According to ωB97M-V//ωB97X-D3(BJ), the gas-phase dissociation InMe2(Me-amd)⁻ (rearranged) → InMe(Me-amd) + CH3⁻ (Me-amd: N,N'-dimethylacetamidinato) (remark: not checked against measurements; the ion is at best metastable) has a ΔE_diss(0 K) of 2.40 eV.
At the RPBE//rev-vdW-DF2 level, the dissociation of SiBr3Cl* into SiBr3* and Cl* on the Si-terminated TiSi(210) surface (lattice parameters b < c < a) (remark: the path may rise further; only an estimate, as no saddle converged; the reactant is unbound in this method, so this means little) shows an ETS − EIS, with the adsorbed reactant as initial state of 0.32 eV.
At the HISS level, regular network O atom close to the interface of amorphous SiO2 on amorphous InGaZnO4 (3.2 Å into the amorphous SiO2 from interface 1, total charge +1, reaction: O-H → H on another O, sought towards the channel's middle) (remark: one path at one site in one model; may include a change elsewhere in the stack; not checked against measurements) shows a forward reaction barrier of 0.91 eV, a backward barrier of 2.04 eV and a ΔE = E_final − E_initial of -1.13 eV.
According to HSE06-D3(BJ)//r2SCAN+rVV10, MoCl5 adsorbed on a full inhibitor layer of benzoic acid (bound by PhCOOH + NH2* → C7H5O2* + NH3; 4.3 per nm²) on amorphous Si3N4 with 4.3×10¹⁴ cm⁻² NH2 and 4.3×10¹⁴ cm⁻² NH (1.16 nm² cell) (remark: not checked against measurements; its electronic state is in doubt; one patch of a glass that a learned potential made; the slab has a lower form) has a molecular E_ads, negative for exothermic adsorption of -0.56 eV.
According to r2SCAN meta-GGA, a freestanding 1.13-nm-thick (112)-oriented thin film of NbAs (space group I4_1md) (10 atomic layers, unlike faces with the top one Nb-terminated, 300 K, current along [1-10], by projection on atomic spheres) (remark: magnetic here, unlike the bulk, perhaps spuriously; functionals differ widely on its moments; very sensitive to the Fermi level) has a ballistic conductance projected onto layer 1 from the top (Nb), normalised to the total of 38.5 %, a ballistic conductance projected onto layer 2 from the top (As), normalised to the total of 2.3 %, a ballistic conductance projected onto layer 3 from the top (Nb), normalised to the total of 12.6 %, a ballistic conductance projected onto layer 4 from the top (As), normalised to the total of 1.4 %, a ballistic conductance projected onto layer 5 from the top (Nb), normalised to the total of 8.8 % and a ballistic conductance projected onto layer 6 from the top (As), normalised to the total of 1.0 %.
At the scalar-relativistic r2SCAN level, an isolated system of one neutral oxygen atom and one neutral manganese atom (lowest electronic state found) shows an energy gap between the two lowest electronic configurations found at 0.4 Å of 0.05 eV, an energy gap between the two lowest electronic configurations found at 0.45 Å of 0.03 eV, an energy gap between the two lowest electronic configurations found at 0.5 Å of 0.88 eV, an energy gap between the two lowest electronic configurations found at 0.6 Å of 0.80 eV, an energy gap between the two lowest electronic configurations found at 0.7 Å of 0.92 eV and an energy gap between the two lowest electronic configurations found at 0.9 Å of 0.77 eV.
At the ωB97M-V/C-PCM//B3LYP-D4 level, the aqueous oxidation of the Si-P bond of SiH2(OH)-PH2 (a cluster model of phosphorus-doped silicon) by H2O2 (3 further explicit waters, etchant at 1 mol/L, multistep oxidation) (remark: this method missed its lab check; leaves out a competing branch in which the oxidant splits) shows a ΔG‡ at 25 °C (maximum rise in G from the reactants or any prior minimum) of 102.6 kJ/mol and a log10 of the per-bond transition state theory rate in s⁻¹ at 25 °C in 1 M etchant of -5.2.
At the r2SCAN+rVV10 level, a polar o-phase (Pca21) HfO2 (001) film with 6 layers of metal ions and vacuum on both sides (polar axis c, with 3 H2O taken up on each face and 1 × (H⁺ taken off on the positive face and H⁺ added on the negative face) per 26 Å² cell) (remark: not checked against measurements; the lowest empty level may be a vacuum state; some molecules are loosely bound and turn easily; sensitive to the arrangement of H; the k-mesh can miss a band edge) shows an electron affinity of the positive polar surface of 1.62 eV, an EA (negative polar face) of 0.49 eV and a calculated band gap (counting any surface states) of 4.77 eV.
According to DFT-LDA, a superlattice of alternating (110) layers of perovskite SrTiO3 and SrHfO3 (1 and 1 cation planes in turn, stress-free, space group P21, pseudocubic axes a ≤ b, single domain at 0 K and fixed strain) (remark: the same calculation in r2SCAN+rVV10 missed its lab check; the cell is polar, so this may be a frozen ferroelectric's response; omits the quantum motion that keeps real SrTiO3 non-polar) has a minimum principal static relative permittivity of 26.0, a middle eigenvalue of the static dielectric tensor of 39.0 and a largest principal zero-frequency dielectric constant of 51.0.
At the transition-state theory on r2SCAN+rVV10 level, the reaction Hf(NEtMe)4 → Hf(NEtMe)3* + NEtMe* (with further changes of bonds, opening one of the surface's Si-O bonds; Hf(NEtMe)4 = tetrakis(ethylmethylamido)hafnium) on amorphous SiO2 after drying, with exposed, strained Si and a free OH coverage of 1.4 per nm² (1.45 nm² cell, gas at 10 Pa) (remark: this method missed its lab check on sticking probabilities; a higher saddle may lie on the way; an upper limit; no saddle was found; one patch of a glass that a learned potential made; other bonds change too; the slab has a lower form) shows a log10 of net reaction events per site per second at 150 °C, disregarding competing reactions of 4.1, a log10 of net reaction events per site per second at 250 °C, disregarding competing reactions of 4.1, a log10 of net reaction events per site per second at 350 °C, disregarding competing reactions of 4.0 and a log10 of net reaction events per site per second at 450 °C, disregarding competing reactions of 4.0.
According to transition-state theory on ωB97M-V//r2SCAN+rVV10 with a CCSD(T) cluster correction, the reaction H2O(g) → OH* + H* (dissociative adsorption) at the two atoms of one dimer (bare Ge and bare Ge) on H/Si(001)-(2×1), H-covered everywhere but the reaction site (2.36 nm² cell) (remark: r2SCAN+rVV10 missed its lab check on barriers) has a log10 of the surface reaction rate constant in s⁻¹, starting from the adsorbed state, at 800 °C of 8.8 and a log10 of the surface reaction rate constant in s⁻¹, starting from the adsorbed state, at 1000 °C of 9.3.
According to PW6B95-D3(BJ) on a saddle from the learned potential OrbMol-v2, the gas-phase silylation Cu(Me-amd) + Si2H6 → Cu(SiH3) + SiH3N(C(CH3)(NCH3))(CH3) (Me-amd: N,N'-dimethylacetamidinate) (remark: not checked against measurements; DFT didn't confirm this saddle) has a relative electronic energy ΔE of the singlet TS (separated reactants as zero) of -68.6 kJ/mol.